r2SCAN molecular dynamics predicts that one impact of a neutral 8 eV He atom on uncovered W(100) substrate (incident along the normal, on a line that passes 1.45 Å from W at the top and 1.70 Å from W at the top, slab at 0 K, at the moment of the greatest force on the projectile) (remark: one trajectory, not a mean) has a force on the bombarding species of 10.2 eV/Å, a separation between the projectile and its nearest W neighbour of 1.48 Å, a height of the topmost host atom minus that of the projectile of 0.10 Å and a kinetic energy of the projectile of 1.49 eV.

r2SCAN molecular dynamics predicts that one impact of a neutral 25 eV Ar atom on surface-fluorinated monoclinic HfO₂(1̄11) (F areal density 18.3 nm⁻²) (incident along the normal, aimed at a point 0.1 Å from the highest Hf atom, on a line that passes 0.54 Å from F 1.8 Å above the top and 0.10 Å from Hf at the top, slab at 0 K, at the moment of the greatest force on the projectile) (remark: one trajectory, not a mean) has a force on the bombarding species of 27.2 eV/Å, a separation between the projectile and its nearest F neighbour of 1.58 Å, a height of the topmost host atom minus that of the projectile of -2.90 Å and a kinetic energy of the projectile of 10.49 eV.

r2SCAN molecular dynamics gives one impact of a neutral 50 eV Ar atom on Si(100)-2×1 fully covered by Br-Si-Si-Br dimers (incident at 75° from the normal, on a line that passes 1.68 Å from Br 2.1 Å above the top and 0.29 Å from Br 2.1 Å above the top, slab at 0 K, at the moment of the greatest force on the projectile) (remark: one trajectory, not a mean) a force on the bombarding species of 13.1 eV/Å, a separation between the projectile and its nearest Br neighbour of 2.04 Å, a height of the topmost host atom minus that of the projectile of -4.01 Å and a kinetic energy of the projectile of 44.03 eV.